Simulation summary

Compound; Case; Functional; Remark; Result
the reaction MoO2Cl2* → MoO2Cl* + Cl* on Mo(321) precovered with 7.2 Cl per nm²; 1.11 nm² cell; rev-vdW-DF2; "this method missed its lab check on clean surfaces' barriers; the layer rearranges into a higher form than its reference, and a lower one may exist; the saddle is mainly another motion than the bond's breaking"; "barrier height from the adsorbed reactant to the transition state 0.52 eV; apparent activation barrier, referenced to the gas-phase reactant -2.88 eV"
the reaction CH3NH2* → CH3NH* + H* on Al/Cu-terminated θ-CuAl2(101); -; optB88-vdW//rev-vdW-DF2; the same calculation in rev-vdW-DF2 missed its lab check; "barrier height from the adsorbed reactant to the transition state 0.99 eV; apparent activation barrier, referenced to the gas-phase reactant -0.07 eV"
Al(CH3)2Cl* dissociation to Al(CH3)Cl* and CH3* on Al–Rh-terminated RhAl(110) with an adlayer of 15.8 Al atoms nm⁻²; in-plane cell area 1.01 nm²; r2SCAN+rVV10//rev-vdW-DF2; "the same calculation in rev-vdW-DF2 missed its lab check on clean surfaces' barriers; the surface itself rearranges"; "barrier height from the adsorbed reactant to the transition state 0.08 eV; apparent activation barrier, referenced to the gas-phase reactant -1.23 eV; transition-state energy relative to that on the clean surface, both referenced to the gas phase 0.61 eV"
reaction Al(hfac)(CH3)* → Al(hfac)* + CH3* on Rh(100); hfac: hexafluoroacetylacetonate; optB88-vdW//rev-vdW-DF2; the same calculation in rev-vdW-DF2 missed its lab check; barrier height from the adsorbed reactant to the transition state 0.81 eV
reaction Co(acac)2* → Co(acac)* + acac* on Si-terminated CoSi2(111) precovered with 2.7 N(CH3)2 per nm²; 1.49 nm² cell, acac: acetylacetonate; rev-vdW-DF2; this method missed its lab check on clean surfaces' barriers; "barrier height from the adsorbed reactant to the transition state 0.20 eV; apparent activation barrier, referenced to the gas-phase reactant -1.37 eV; transition-state energy relative to that on the clean surface, both referenced to the gas phase 0.02 eV"
reaction Ru(acac)3* → Ru(CH3C(O)CC(CH3)O)(acac)2* + H* on Al-terminated RuAl(100) precovered with 14.9 Al per nm²; 1.61 nm² cell, acac: acetylacetonate; rev-vdW-DF2; "this method missed its lab check on clean surfaces' barriers; the barrier may be far too high, as the path may not begin at the reactant's lowest pose; the layer is metastable; the barrier may be too low, as DFT didn't follow the whole path"; "barrier height from the adsorbed reactant to the transition state 1.77 eV; apparent activation barrier, referenced to the gas-phase reactant -2.12 eV"
surface reaction N2O(ads) → NO(ads) + N(ads) on Cp-covered Ir(111) (1.9 Cp nm⁻²); in-plane cell area 1.61 nm²; r2SCAN+rVV10//rev-vdW-DF2; "the same calculation in rev-vdW-DF2 missed its lab check on clean surfaces' barriers; the layer rearranges into a lower form than its reference; the layer has a lower arrangement that the search missed; the barrier may be too high, as the path starts above the reactants' lowest state; counts from the reactant's rearranged layer; the top may be too high, as its layer is in a higher form than the reactant's"; barrier height from the adsorbed reactant to the transition state 0.81 eV
dmap release from adsorbed Al(dmap)I2, Al(dmap)I2* → AlI2* + dmap*, on Al-terminated NiAl(100); dmap: 1-dimethylamino-2-propoxide; r2SCAN+rVV10//rev-vdW-DF2; "the same calculation in rev-vdW-DF2 missed its lab check; close to its periodic image, so may depend on the cell's size"; "barrier height from the adsorbed reactant to the transition state 0.81 eV; apparent activation barrier, referenced to the gas-phase reactant -2.27 eV"
reaction Al(CH3)2Cl* → Al(CH3)Cl* + CH3* on Al/Sc-terminated Al3Sc(111) precovered with 2.5 (MeCp) per nm²; in-plane cell area 2.03 nm²; RPBE//rev-vdW-DF2; "the surface itself rearranges; the layer rearranges into a higher form than its reference, and a lower one may exist; may include a further rebuilding of the surface; the reactant is unbound in this method, so this means little"; barrier height from the adsorbed reactant to the transition state 0.62 eV
F transfer from adsorbed SiF2N(CH3)2 to the Mo/Si-terminated tetragonal MoSi2(110) surface to give SiFN(CH3)2* and F*; -; optB88-vdW//rev-vdW-DF2; the same calculation in rev-vdW-DF2 missed its lab check; barrier height from the adsorbed reactant to the transition state 1.10 eV
Cl loss from Si2Cl6* to give SiCl2SiCl3* and Cl* on the Si-terminated (110) facet of Mo3Si already carrying 8.9 Si adatoms per nm²; in-plane cell area 1.35 nm²; optB88-vdW//rev-vdW-DF2; "the same calculation in rev-vdW-DF2 missed its lab check on clean surfaces' barriers; the saddle is mainly another motion than the bond's breaking"; "barrier height from the adsorbed reactant to the transition state 0.55 eV; apparent activation barrier, referenced to the gas-phase reactant -0.24 eV"
reaction Zr(cyclo[C(CH3)CHCCHCH])* → Zr* + cyclo[C(CH3)CHCCHCH]* on Al-terminated D023-ZrAl3(110); -; r2SCAN+rVV10//rev-vdW-DF2; the same calculation in rev-vdW-DF2 missed its lab check; barrier height from the adsorbed reactant to the transition state 2.43 eV
bond-breaking step N2H4* → NH2NH* + hydrogen adatom on ruthenium (0001) with a preadsorbed CH2CHCHCH2 density of 2.0 nm⁻²; in-plane cell area 1.02 nm²; r2SCAN+rVV10//rev-vdW-DF2; the same calculation in rev-vdW-DF2 missed its lab check on clean surfaces' barriers; "barrier height from the adsorbed reactant to the transition state 0.79 eV; reverse E_a relative to isolated adsorbed products 1.67 eV; transition-state energy relative to that on the clean surface, both referenced to the gas phase 0.47 eV"
the reaction SiHCl3* → SiHCl2* + Cl* on Co/Si-terminated CoSi(100) precovered with 0.6 iPr-dad per nm²; 1.56 nm² cell, iPr-dad: 1,4-diisopropyl-1,4-diazabutadiene; r2SCAN+rVV10//rev-vdW-DF2; "the same calculation in rev-vdW-DF2 missed its lab check on clean surfaces' barriers; the energy of spin polarization is rev-vdW-DF2's; the slab's lower magnetic state isn't used"; "barrier height from the adsorbed reactant to the transition state 0.51 eV; reverse E_a relative to isolated adsorbed products 0.96 eV; apparent activation barrier, referenced to the gas-phase reactant -1.52 eV"
the reaction Cu(cod)* → Cu(cyclo[CH2CH2CHCHCH2CHCHCH])* + H* on Al/Cu-terminated η2-CuAl(001) (axes b < c < a); cod: 1,5-cyclooctadiene; optB88-vdW//rev-vdW-DF2; "the same calculation in rev-vdW-DF2 missed its lab check; the barrier may be too low, as DFT didn't follow the whole path"; barrier height from the adsorbed reactant to the transition state 1.03 eV
the reaction SiH4* → SiH3* + H* on Si-terminated tetragonal WSi2(112) precovered with 4.8 CH3 per nm²; 1.24 nm² cell; r2SCAN+rVV10//rev-vdW-DF2; "the same calculation in rev-vdW-DF2 missed its lab check on clean surfaces' barriers; the saddle is mainly another motion than the bond's breaking"; "barrier height from the adsorbed reactant to the transition state 0.73 eV; reverse E_a relative to isolated adsorbed products 1.16 eV; apparent activation barrier, referenced to the gas-phase reactant 0.55 eV"